{"compound": "ferromagnetic Ni(100) slab with one Hf-for-Ni substitution 5.2 Å below the surface", "method": "r²SCAN+rVV10 on rescaled rev-vdW-DF2 geometries", "remark": "the same calculation in rev-vdW-DF2 missed its lab check on pure metals", "substitution energy (Hf taken from solid Hf, Ni returned to ferromagnetic solid Ni) [eV]": -0.88}
{"compound": "In substituting for one Co atom at a depth of 3.8 Å in Co/Si-terminated CoSi₂(110)", "method": "rev-vdW-DF2", "remark": "this method missed its lab check on pure metals", "substitution energy (In taken from gaseous InH3 minus 3/2 H2, Co returned to ferromagnetic solid Co) [eV]": 1.75}